DFT results

| Crystal | Case | Theory | Remark | Upper-bound log10 k(p→∞) at 200 °C, with k in s⁻¹ | Upper-bound log10 k(p→∞) at 300 °C, with k in s⁻¹ | Upper-bound log10 k(p→∞) at 400 °C, with k in s⁻¹ |
|---|---|---|---|---|---|---|
| gas-phase reaction Pt(EtCp)Me3 → PtMe3 + EtCp | - | a collision-limit estimate on CCSD(T)//PBE0-D3(BJ) | not checked against measurements | -14.3 | -8.1 | -3.7 |
| the gas-phase reaction Fe(CO)4(thf) → Fe(CO)3(thf) + CO | thf: tetrahydrofuran | a collision-limit estimate on PBE0-D3(BJ) | not checked against measurements; a ground state's spin is unsure | 8.3 | 10.3 | 11.7 |